{"compound": "β-Si3N4(0001) with NH2 and NH coverages of 6.0 and 6.0 nm⁻²", "system": "band of the C-C stretch of CH3 bonded to C (mixed with the C-C stretch of C bonded to three C and Ru; the lower in wavenumber of 2 such; one mode per cell) at the reacting site after the step Ru(dmbd)(CO)3 → Ru(dmbd)(CO)2* + CO (dmbd = 2,3-dimethylbutadiene), slab model with a cell area of 1.5 nm²", "method": "DFT-PBEsol", "remark": "not checked against measurements; the product may have lower forms", "IR intensity per cell with the field normal to the surface [km/mol]": 2.9}
{"compound": "fragmentation of vapor-phase TaF4(NiPr2) on electron capture into a structurally rearranged TaF3(NiPr2)⁻ ion and a neutral fluorine atom", "method": "PBE0-D3(BJ)//ωB97X-D3(BJ)", "remark": "not checked against measurements", "reaction threshold energy from thermochemistry at 0 K [eV]": 5.04}
{"compound": "dimerized Si0.5Ge0.5(100) (2×1) precovered with one H per dimer atom and loaded with an additional 0.8 HCl per nm²", "system": "recoil ejection of H from the surface, H coordinated to 1 Ge of the surface, topmost atom 0.41 Å higher, H kicked straight out along the normal, lateral cell area 1.22 nm², 0 K", "method": "DFT-r2SCAN", "H–Ge bond length to the surface before the recoil [Å]": 1.54, "pre-recoil Bader charge Q_B of the H that receives the kick [e]": -0.27}
{"compound": "reaction S(O)2(OH)(OOH) + SiH2(OH)(GeH3) → H2SO4 + SiH2(OH)(OGeH3) in aqueous solution", "system": "un-ionized molecules at 1 M in pure water, without explicit solvation", "method": "ωB97M-V/SMD//B3LYP-D4", "remark": "checked against only a few measurements", "free energy of reaction ΔG_r (T = 25 °C) [kJ mol⁻¹]": -483.7, "electronic energy difference ΔE_el (products minus reactants) [kJ mol⁻¹]": -488.9}
{"compound": "bond-breaking step that turns adsorbed CH3C(CH3)CH3 into adsorbed CH3C(CH2)CH3 plus hydrogen adatom on Hf/N-terminated HfN(100)", "method": "RPBE//rev-vdW-DF2", "remark": "not checked against measurements", "energy change of the surface reaction, each species adsorbed on its own [eV]": 0.25}
{"compound": "clean Si(100)-p(2×2) with buckled dimers", "system": "N atom (in C4H10N; bonded to 2 C, and to Si of the surface) of reacted Ta(NtBu)(NEt2)3 (split into C12H29N3Ta (on Si) and C4H10N (on Si)), adsorbed at an areal density of 0.42/nm²", "method": "PBEsol ΔSCF on r²SCAN+rVV10 geometries", "remark": "not checked against measurements; other products may be lower", "N 1s core-electron binding-energy shift compared with N bonded to 2 C and Ta in isolated gas-phase Ta(NtBu)(NEt2)3 [eV]": -0.16}
{"compound": "interstitial oxygen at the coincidence interface joining Si-terminated CoSi2(111) and N-terminated WC-type TaN(0001)", "system": "Γ = 1/0.86 atoms/nm², 7:12 interface supercell, twisted by 10.9°, TaN lattice strained -2.2% and -2.2%", "method": "DFT-PBEsol", "remark": "the same calculation in r2SCAN missed its lab check; an idealized interface, with no sites tried inside the TaN; a lower structure may exist; the clean interface may be only metastable; the fracture surfaces are metastable; a lower, rearranged form isn't counted; the conductor would break within itself first", "solute-induced change in the work of separation per solute atom in the Rice-Wang model, solute on the TaN side after fracture (negative = embrittling) [eV]": -0.38}
{"compound": "cubic Mo", "space_group": "Im-3m", "system": "(100) cleavage through a layer of interstitial H, 1 H per 4 primitive in-plane unit cells (planar density 2.52 × 10¹⁴ cm⁻²), electrically neutral cell, fracture plane between layers initially 1.58 Å apart", "method": "DFT-r2SCAN", "remark": "r2SCAN probably overstates the clean faces' magnetism", "traction at a rigid opening displacement of 0.25 Å [GPa]": 28.5, "traction at a rigid opening displacement of 0.45 Å [GPa]": 37.4, "traction at a rigid opening displacement of 0.65 Å [GPa]": 40.0, "traction at a rigid opening displacement of 0.9 Å [GPa]": 37.4, "traction at a rigid opening displacement of 1.4 Å [GPa]": 26.6, "traction at a rigid opening displacement of 2.2 Å [GPa]": 11.4}
{"compound": "amorphous phase of GeS2", "system": "one CO2 molecule, at the bottleneck of one simulation cell, centered 2.53 Å from the nearest atom of the unperturbed glass, shortest guest–host contact O···S 2.82 Å", "method": "r²SCAN+rVV10", "remark": "a learned potential made the glass", "diffusion jump length λ [Å]": 5.7, "greatest start-to-end displacement of an atom of the glass matrix in the activated hop [Å]": 1.0, "energy barrier for that single jump from its higher-energy side at coarser settings [eV]": 0.09, "hopping barrier for that one jump from its deeper minimum, using coarser settings [eV]": 0.67}
{"compound": "TiO2:Pb,Ta (rutile, 1 Pb_Ti + 2 Ta_Ti in 16 f.u.)", "system": "energetically most favorable arrangement found, stress-free (P1), referred to the ideal rutile cell with a ≤ b", "method": "DFT (LDA)", "remark": "the same calculation in r2SCAN+rVV10 missed its lab check; the rutile cell can't hold a distortion that may lower it; the cell is polar, so this may be a frozen ferroelectric's response; the gap is narrow, which makes responses unsure; undoped rutile TiO2 comes out much too soft", "fractional soft-mode contribution to ε_ion along a": 0.44, "fraction of the b-axis ionic permittivity due to the soft mode": 0.56, "soft-mode fraction of the ionic dielectric constant along c": 0.52}
{"compound": "monoclinic HfO2", "space_group": "P2_1/c", "system": "tantalum-hydrogen pair (Ta_Hf–H_i), charge -1, C1 symmetry, local vibrational mode: the 3rd highest of 3", "method": "PBEsol at r²SCAN's lattice", "harmonic vibrational frequency [cm^-1]": 967}
{"compound": "gas-phase protolysis Ni(EtCp)2 + N2H4 → Ni(NH2NH)(EtCp) + EtCpH", "system": "EtCpH: 1-ethylcyclopentadiene", "method": "transition-state theory with Eckart tunneling on PBE0-D3(BJ)//ωB97X-D3(BJ)", "remark": "the same calculation in ωB97M-V missed its lab check on rates; needs a change of spin, so may be far slower", "log10 k (k in cm³ molecule⁻¹ s⁻¹, 100 °C, triplet path, high-pressure limit)": -30.9, "log10 k (k in cm³ molecule⁻¹ s⁻¹, 200 °C, triplet path, high-pressure limit)": -27.5, "log10 k (k in cm³ molecule⁻¹ s⁻¹, 300 °C, triplet path, high-pressure limit)": -25.2, "log10 k (k in cm³ molecule⁻¹ s⁻¹, 400 °C, triplet path, high-pressure limit)": -23.6}
{"compound": "hexagonal Ru", "space_group": "P6_3/mmc", "system": "Cu_Ru-C_i pair, supercell, N_sites = 96", "method": "DFT-r2SCAN", "Cu–C distance in the lowest-energy configuration found [Å]": 1.96}
{"compound": "amorphous In-Ga-Zn-O (In:Ga:Zn = 1:1:2)", "system": "O atom (of a hydroxyl; neighbours Zn at 1.99 Å (which has 4 O), In at 2.27 Å (6 O), In at 2.36 Å (6 O); H at 0.967 Å; 0.97 Å from the defect) at interstitial H (charge +1; as a hydroxyl; nearest metals Zn at 2.4 Å, In at 2.6 Å, In at 2.7 Å, Zn at 2.9 Å and Zn at 3.0 Å)", "method": "r²SCAN with a full core hole", "remark": "such values missed their lab check; a learned potential made the glass", "O K-edge absorption onset shift relative to the same atom without the defect [eV]": 2.10, "shift in the center of gravity of the O K-edge absorption relative to the same atom without the defect [eV]": 0.68}
{"compound": "alpha-quartz SiO2", "space_group": "P3_221", "system": "germanium-fluorine pair (Ge_Si–F_i), energetically preferred configuration in each charge state", "method": "DD-r²SCAN", "remark": "the supercell may bias an open shell's anisotropy; not checked against measurements", "biaxial strain coefficient of the formation energy, (001) plane, tensile strain positive, charge state q = 0 [meV/%]": -35, "strain derivative of the defect formation energy for uniaxial stress along [100] (tensile strain positive), charge state 0, minimum over defect orientations [meV/%]": -16, "dE_f/dε for uniaxial stress ∥ [100] (ε > 0 in tension, q = 0, max. over orientations) [meV/%]": -12}
{"compound": "SiH2Cl adsorbed on Si-terminated NbSi2(10-12) precovered with 6.5 Br per nm²", "system": "periodic surface cell of 1.53 square nanometres", "method": "rev-vdW-DF2", "remark": "the surface itself rearranges", "net Bader charge of the adsorbate [e]": -0.42, "work-function difference between the surface with and without the adsorbate [eV]": 0.23, "highest harmonic vibrational frequency of the adsorbate [cm^-1]": 1997}
{"compound": "monoclinic Ga2O3", "system": "nitrogen-vacancy pair (NO–VO), 3-fold Ga-coordinated O site (mean distance 1.91 Å) and 4-fold Ga-coordinated O site (mean distance 2.01 Å), total magnetic moment 0 μB for q = +1 and 1 μB for q = 0, metastable configuration for q = +1", "method": "HISS", "remark": "one charge is never the lowest (negative U); the host also self-traps holes; such values missed their lab check", "E_em for hole capture at q = 0 (vertical, if radiative) [eV]": 2.22}
{"compound": "antipolar o-ZrO2 (Pbca) with 6.25% of cation sites occupied by Si and 6.25% by Sn", "system": "stress-free, Zr28Si2Sn2O64 SQS supercell, one configuration", "method": "HSE06 on r²SCAN+rVV10 geometries", "remark": "not checked against measurements", "calculated E_g (counting any defect levels) [eV]": 5.1}
{"compound": "adsorbate-free TiN(100)", "system": "one impact of a neutral 25 eV Cl atom, at normal incidence, trajectory 1.08 Å from the outermost N and 1.12 Å from Ti lying 0.2 Å below the top, 0 K substrate, depths referenced to the uppermost host atom, positive downward, negative above it", "method": "r²SCAN molecular dynamics", "remark": "the total energy wasn't well conserved; one trajectory, not a mean", "potential energy gained by the system at time 41.5 fs [eV]": 11.90, "potential energy gained by the system at time 63.1 fs [eV]": 15.82, "potential energy gained by the system at time 98.7 fs [eV]": 11.24, "potential energy gained by the system at time 128.5 fs [eV]": 7.27, "potential energy gained by the system at time 144.7 fs [eV]": 7.33, "potential energy gained by the system at time 183.3 fs [eV]": 9.73}
{"compound": "zinc-blende InP", "system": "indium-on-phosphorus antisite defect (InP), net magnetization 2 μB (q = 0), 1 μB (q = -1)", "method": "HISS", "remark": "such values missed their lab check", "lattice relaxation energy in charge state 0, starting from the relaxed structure of charge state -1 [eV]": 0.26, "HR factor, q = 0, starting at the q = -1 geometry": 18, "effective mode energy in charge state 0, one-dimensional 0/-1 configuration coordinate [meV]": 14, "lattice relaxation energy in charge state -1, starting from the relaxed structure of charge state 0 [eV]": 0.29, "HR factor, q = -1, starting at the q = 0 geometry": 17, "effective mode energy in charge state -1, one-dimensional 0/-1 configuration coordinate [meV]": 16}
{"compound": "clean (0001) facet of α-Al2O3", "system": "reaction Al(OiPr)2* + iPrOH(g) → Al(OiPr)3* + H* (on O) at a top Al atom (originally bonded to 3 O), in-plane supercell area: 1.37 nm2", "method": "rev-vdW-DF2//r²SCAN+rVV10", "remark": "not checked against measurements", "ligand-uptake reaction energy [eV]": -3.20}
{"compound": "pre-reaction complex of the gas-phase ligand exchange MoO2F2 + SiH(CH3)3 → MoH(O)2F + SiF(CH3)3", "system": "spin-zero state", "method": "PBE0-D3(BJ)//ωB97X-D3(BJ)", "remark": "not checked against measurements", "H − H(separated reactants) at 298 K [kJ mol⁻¹]": -20.4}
{"compound": "cubic CoAl", "space_group": "Pm-3m", "system": "under equibiaxial tensile strain in the (100) plane, relaxed along the normal", "method": "DFT-PBEsol", "remark": "past the first instability in r2SCAN", "true stress averaged over the two in-plane directions at ε_biax = 6% [GPa]": 17.6, "true stress averaged over the two in-plane directions at ε_biax = 8% [GPa]": 21.9, "true stress averaged over the two in-plane directions at ε_biax = 10% [GPa]": 25.4, "true stress averaged over the two in-plane directions at ε_biax = 12% [GPa]": 28.2, "true stress averaged over the two in-plane directions at ε_biax = 14% [GPa]": 30.2, "true stress averaged over the two in-plane directions at ε_biax = 16% [GPa]": 31.4}
{"compound": "thermal ALD of Mo5Si3 on Si-terminated Mo5Si3(110) from MoCl4, then SiH3Cl", "system": "doses: 10 Pa for 2 s then 100 Pa for 10 s, with 5 s purges", "method": "a mean-field microkinetic model on RPBE//rev-vdW-DF2 (worse than guessing on published processes)", "remark": "this model missed its lab check; some by-products' volatility is assumed; self-limited growth, off the film's composition; the amount may depend on the film's assumed reach", "net growth per cycle (GPC) of Mo at 400 °C [atoms/nm²]": 3.0, "net growth per cycle (GPC) of Si at 400 °C [atoms/nm²]": 6.1}